First-principles data

Ir3 Ni1 in I4/mmm by HSE06 (remark: doubtful: it includes the strain energy of another functional's geometry) → heat of formation 0.09 eV per atom
Fe4 Hf5 Pd1 in P4/mmm by HSE06 (remark: doubtful: it includes the strain energy of another functional's geometry) → heat of formation -0.05 eV per atom
alpha-SrSiO3 in C2/c by MACE-MPA-0 (machine-learned potential) → heat of formation -3.19 eV per atom [measured: formation enthalpy = -1633.9 kJ/mol (298 K)]
Ag3 Au1 Bi2 In2 Sn2 in P3m1 by vdW-DF3-opt2 (remark: doubtful: it includes the strain energy of another functional's geometry) → heat of formation 0.13 eV per atom
Pt2GeSi in Pmc21 by r2SCAN → heat of formation -0.57 eV per atom
B19 TiAu by r2SCAN → heat of formation -0.48 eV per atom
Lu1 Nb4 Sc3 Si4 in I4mm by PET-MAD-S 1.6 (machine-learned potential) → heat of formation -0.69 eV per atom
Al1 In4 Mg2 Sn4 Zn1 in I222 by HSE06 (remark: doubtful: it includes the strain energy of another functional's geometry) → heat of formation 0.02 eV per atom
Si2 Ti2 V1 in P4/mbm by mBEEF → heat of formation -0.68 eV per atom
Au7 Ca3 Pd2 in C2/m by HSE06 (remark: doubtful: it includes the strain energy of another functional's geometry) → heat of formation -0.59 eV per atom
YGaGe in P3m1 by SevenNet-l3i5 (machine-learned potential) → heat of formation -0.63 eV per atom
Bi1 Sb4 Sn5 in I4/mmm by HSE06 (remark: doubtful: it includes the strain energy of another functional's geometry) → heat of formation 0.06 eV per atom
post-perovskite MgGeO3 in Cmcm by HSE06 → heat of formation -2.06 eV per atom [measured: MgGeO3 (phase not stated): formation enthalpy = -1208.3 kJ/mol (298 K)]
Bi2 Br1 Cl1 O4 Sr2 in Pm by PBEsol → heat of formation -2.06 eV per atom
Ge2 Si3 Sn1 in Cm by BLYP (remark: doubtful: it includes the strain energy of another functional's geometry) → heat of formation 0.12 eV per atom
Cd1 Cl1 Sb1 Te2 in C2/m by HSE06 → heat of formation -0.48 eV per atom